Computed values

According to r2SCAN, LiMg$_{2}$Pd [Fm$\bar{3}$m] has a mean atomic volume of 16.6 Å³/atom.
According to PBE, NiAuSn$_{8}$ [C222] (+1% isotropic strain within the (001) plane) (remark: doubtful) has a strain energy E$_{s}$ of 1.655 meV/atom.
According to PBEsol, FeCo2Ni4Au [Pmm2] (-2% biaxial strain in the (100) plane) has a net spin moment of 1.01 μ_B/atom.
According to LDA, Ge$_{3}$S$_{2}$Te [P$\bar{3}$m1] has a lowest optical phonon frequency at Γ (imaginary shown as negative) of -123.4 cm-1.